We ran transition-state theory on rev-vdW-DF2//r²SCAN+rVV10 on the reaction [C8H18O3P]H* + Hf(NMe2)4 → [C8H18O3P]Hf(NMe2)3* + HNMe2 (Hf(NMe2)4 = tetrakis(dimethylamido)hafnium) at a full inhibitor layer of octylphosphonic acid (bound by OctPO3H2 → PC8H18O3* + ½ H2; 5.7 per nm²) on bare Ru(0001) (1.57 nm² cell, gas at 10 Pa) (remark: not checked against measurements; a lower path may exist; an inhibitor lifts off the surface, over an unknown barrier; from a constrained structure, not a true saddle; with estimated vibrations) and found that its base-10 logarithm of the unimolecular rate constant from the adsorbed state in s⁻¹ at 250 °C is -86.5.

When the reaction Si-H* + Hf(NEtMe)4 → Si-Hf(NEtMe)3* + HNEtMe (Hf(NEtMe)4 = tetrakis(ethylmethylamido)hafnium) on Si(100)-(2×1):OH,H (one pair per dimer, OH confined to one side of the dimer row) (lateral cell area 1.18 nm², under 10 Pa of gas) is calculated with transition-state theory on optB88-vdW//r²SCAN+rVV10 (remark: r2SCAN+rVV10 missed its lab check on sticking probabilities; crowded by its periodic images; with estimated vibrations), the lg(r_net / s⁻¹) per site, competing pathways excluded, T = 150 °C is -0.7, the lg(r_net / s⁻¹) per site, competing pathways excluded, T = 250 °C is -1.5, the lg(r_net / s⁻¹) per site, competing pathways excluded, T = 350 °C is -2.1 and the lg(r_net / s⁻¹) per site, competing pathways excluded, T = 450 °C is -2.5.

We ran transition-state theory on r²SCAN+rVV10 on the reaction [C6H6N]* + Ru(EtCp)2 → EtCp* + [C6H6N]Ru(EtCp) (Ru(EtCp)2 = bis(ethylcyclopentadienyl)ruthenium) at a full inhibitor layer of aniline (bound by aniline + OH* → C6H6N* + H2O; 3.3 per nm²), less one molecule per cell, on hydroxylated h-La2O3(0001) with 10.0 OH nm⁻² (lateral cell area 1.20 nm², under 10 Pa of gas) (remark: not checked against measurements; from a constrained structure, not a true saddle; the constraint may raise the top; the slab has a lower form; the surface has many forms, and lower ones may exist; the true top may be higher; with estimated vibrations) and found that its log₁₀ of the Arrhenius prefactor for the surface reaction starting from the adsorbed state, in s⁻¹, at 250 °C is 12.8 and its base-10 logarithm of the unimolecular rate constant from the adsorbed state in s⁻¹ at 250 °C is -27.9.

When the reaction C4H9S* → C4H8 + SH* at a full inhibitor layer of butanethiol (bound by BuSH → C4H9S* + ½ H2; 6.1 per nm²) on bare W(110) (1.48 nm² cell) is calculated with r²SCAN+rVV10 (remark: this method missed its lab check on layers' densities and losses), the activation energy barrier is 1.78 eV, the largest barrier from a minimum on the path itself is 2.17 eV, the reaction energy to the adsorbed products is 1.56 eV, the reaction energy to the separated products is 2.02 eV and the ΔE_des (gaseous product) is 0.46 eV.

We ran transition-state theory on r²SCAN+rVV10 on the reaction Mo(NtBu)2(NMe2)* + H2 → MoH(NtBu)2* + HNMe2 on β-Si3N4(0001) with 6.0 OH and 6.0 NH per nm², carrying the product of O-H* + Mo(NtBu)2(NMe2)2 → O-Mo(NtBu)2(NMe2)* + HNMe2 (lateral cell area 1.50 nm², under 10 Pa of gas) (remark: not checked against measurements; the adsorbed and transition states count from slightly different forms of the surface; the precursor's own reaction is doubtful; the reference surface relaxed to a lower form; the slab has a lower form) and found that its lg(r_net / s⁻¹) per site, competing pathways excluded, T = 150 °C is -14.1, its lg(r_net / s⁻¹) per site, competing pathways excluded, T = 250 °C is -10.9, its lg(r_net / s⁻¹) per site, competing pathways excluded, T = 350 °C is -8.7 and its lg(r_net / s⁻¹) per site, competing pathways excluded, T = 450 °C is -7.2.

We ran optB88-vdW//r²SCAN+rVV10 on the reaction F* + Hf(NMe2)4 → NMe2* + HfF(NMe2)3 (Hf(NMe2)4 = tetrakis(dimethylamido)hafnium) on TiN(111), with a full layer of F in the places of the next N (0.93 nm² cell) (remark: not checked against measurements; the product isn't quite the equation's) and found that its net reaction energy with reactants and products at infinite separation is 0.50 eV.

We ran transition-state theory on ωB97M-V//r²SCAN+rVV10 on methoxo(methyl)bis(methylcyclopentadienyl)hafnium adsorbed on NH2-terminated α-cristobalite SiO2(101) (4.9 NH2/nm²) (supercell area of 1.63 nm²) (remark: not checked against measurements; the slab has a lower form; the surface is metastable, as it has a lower form) and found that its molecular desorption activation energy from the local Arrhenius slope at 250 °C is 0.94 eV, its log10 k_des (k_des in s⁻¹) for desorption of the intact molecule at 150 °C is 7.4, its log10 k_des (k_des in s⁻¹) for desorption of the intact molecule at 250 °C is 9.5, its log10 k_des (k_des in s⁻¹) for desorption of the intact molecule at 350 °C is 11.0 and its log10 k_des (k_des in s⁻¹) for desorption of the intact molecule at 450 °C is 12.0.

When the reaction O-H* + MoOCl4 → O-MoOCl3* + HCl on aminated monoclinic HfO2(001) with 3.8 × 10¹⁴ cm⁻² bridging NH2 and 3.8 × 10¹⁴ cm⁻² bridging OH (lateral cell area 1.06 nm², under 10 Pa of gas) is calculated with transition-state theory on optB88-vdW//r²SCAN+rVV10 (remark: r2SCAN+rVV10 missed its lab check on sticking probabilities; a higher saddle may lie on the way; an unconfirmed saddle; from a constrained structure, not a true saddle; the slab has a lower form; with estimated vibrations), the Arrhenius Ea of the reaction from the adsorbed state at 250 °C is 0.08 eV, the base-10 logarithm of the unimolecular rate constant from the adsorbed state in s⁻¹ at 250 °C is 12.1 and the log10 of the reactive uptake coefficient at 250 °C is 0.0.